Computed values

## zirconium niobium telluride ZrNbTe4 (space group No. 12), neutral antisite zirconium on the niobium sublattice, 36-site supercell
rVV10 results
density of states N(E) averaged over approximately EF ± 0.4 eV: 0.569 states/eV per atom

## Ga6N3P2As (space group No. 6)
r²SCAN results
density of states N(E) averaged over approximately EF ± 0.4 eV: 0.026 states/eV per atom

## Ga8N3As4Sb (space group P3m1), Si substituting for As (site 2 of 4), 8.33% Si
MGGAC results
density of states N(E) averaged over approximately EF ± 0.4 eV: 0.096 states/eV per atom

## intermetallic Mg2ScPd3 (space group No. 123)
LDA results
density of states N(E) averaged over approximately EF ± 0.4 eV: 0.455 states/eV per atom

## cobalt gallium boride Co21Ga2B6 (space group No. 225), iridium on the cobalt site (next to 2 B), 1/21 substitution
r²SCAN results
density of states N(E) averaged over approximately EF ± 0.4 eV: 0.919 states/eV per atom
spin polarization P close to the Fermi level: -61.04 %
highest spin moment of any atom: 1.952 μB

## B2 iron monosilicide, silver on the iron site, 3.7% Ag doping
optPBE-vdW results
remark: doubtful
density of states N(E) averaged over approximately EF ± 0.4 eV: 0.624 states/eV per atom

## intermetallic YTiCu5Pd (space group No. 25)
WC results
density of states N(E) averaged over approximately EF ± 0.4 eV: 0.599 states/eV per atom

## intermetallic Ta2Co (space group No. 140), aluminum on the cobalt site, 1/8 substitution
PBEsol results
remark: doubtful: the average over energy may be far from the value at the Fermi level itself, and can even change the other way
density of states N(E) averaged over approximately EF ± 0.4 eV: 0.953 states/eV per atom

## ruthenium copper oxide Ru2CuO6 (space group No. 136), neutral copper vacancy defect, 36-site supercell
PBEsol results
density of states N(E) averaged over approximately EF ± 0.4 eV: 0.569 states/eV per atom

## Co2B (space group I4/mcm), Be substituting for Co, 1 in 16
r²SCAN results
density of states N(E) averaged over approximately EF ± 0.4 eV: 0.650 states/eV per atom
spin polarization P close to the Fermi level: -59.61 %
total spin moment ms of the cell: 18.75 μB
highest spin moment of any atom: 1.493 μB

## SrMo2Si2C (space group P4/mmm)
N12 results
density of states N(E) averaged over approximately EF ± 0.4 eV: 0.492 states/eV per atom

## Ti3Pt (space group Pm-3n), Ir substituting for Pt, 12.5% Ir
r²SCAN results
density of states N(E) averaged over approximately EF ± 0.4 eV: 1.173 states/eV per atom

## scandium platinum aluminum germanide Sc2Pt4AlGe (space group No. 38), neutral platinum vacancy defect (next to 1 Al, 2 Ge, 4 Pt and 4 Sc), 24-site supercell
r²SCAN results
density of states N(E) averaged over approximately EF ± 0.4 eV: 0.327 states/eV per atom

## barium palladium phosphide BaPd2P2 (space group No. 67), platinum on the palladium site (4-fold site), 1/12 substitution
rMS-RPBEl results
remark: doubtful: the cells may differ in a second way, such as a distortion that only some of them made, so their differences needn't come from the stated change
density of states N(E) averaged over approximately EF ± 0.4 eV: 0.429 states/eV per atom

## intermetallic Ti2Ga (space group No. 63)
PBEsol results
density of states N(E) averaged over approximately EF ± 0.4 eV: 1.048 states/eV per atom

## intermetallic Pt2PdAl (space group No. 69), neutral platinum vacancy defect (12-fold site), 32-site supercell
MVS results
density of states N(E) averaged over approximately EF ± 0.4 eV: 0.524 states/eV per atom

## intermetallic Ca3La3Pd4 (space group No. 5), neutral lanthanum vacancy defect (site 1 of 2), 30-site supercell
HSE06 results
density of states N(E) averaged over approximately EF ± 0.4 eV: 0.511 states/eV per atom

## titanium ruthenium antimonide Ti5Ru6Sb (space group No. 71)
HISS results
remark: doubtful: the average over energy may be far from the value at the Fermi level itself, and can even change the other way
density of states N(E) averaged over approximately EF ± 0.4 eV: 0.360 states/eV per atom

## L12 Cu3Au (space group No. 221), tungsten on the copper site, 1/24 substitution
rev-vdW-DF2 results
density of states N(E) averaged over approximately EF ± 0.4 eV: 0.406 states/eV per atom

## intermetallic Ba3Mg4Zn4 (space group No. 121), neutral zinc vacancy defect, 33-site supercell
MS0 results
density of states N(E) averaged over approximately EF ± 0.4 eV: 0.776 states/eV per atom

## lanthanum ruthenium gallium boride LaRu2Ga2B (space group No. 123)
HSE06 results
density of states N(E) averaged over approximately EF ± 0.4 eV: 0.244 states/eV per atom

## HfTaNbC3 (space group P3m1), neutral Ta vacancy (site 1 of 2), 48-atom cell
HSE06 results
density of states N(E) averaged over approximately EF ± 0.4 eV: 0.303 states/eV per atom

## ordered LaCuAl0.5Ga2.5 (space group No. 38)
r2SCAN+D3(BJ)-ATM+SOC results
density of states N(E) averaged over approximately EF ± 0.4 eV: 0.311 states/eV per atom
formation energy referenced to the I4mm phases of LaCuGa3 and LaCuAl3: 14.50 meV per atom

## yttrium molybdenum carbide Y3MoC3 (space group No. 63)
HSE06 results
density of states N(E) averaged over approximately EF ± 0.4 eV: 0.344 states/eV per atom
shear modulus (VRH average): 67.65 GPa
isotropic Young's modulus in the Voigt–Reuss–Hill (VRH) scheme: 171.2 GPa
Poisson's ratio (Voigt–Reuss–Hill average): 0.266